DFT results

With DFT-PBEsol, we obtain for KNaMg2As2 (P4mm) (remark: doubtful) a directional harmonic mean hole mass ⟨1/mh*⟩⁻¹ of 0.297 m₀.
With DFT (LDA), we obtain for Mg2CdHgZnTe5 (Cm) a directional harmonic mean hole mass ⟨1/mh*⟩⁻¹ of 0.203 m₀.
With LAK, we obtain for BeAl2Te4 (I-4) a directional harmonic mean hole mass ⟨1/mh*⟩⁻¹ of 0.369 m₀.
With MVS, we obtain for MgCdO2 (Pmmn) a directional harmonic mean hole mass ⟨1/mh*⟩⁻¹ of 1.297 m₀.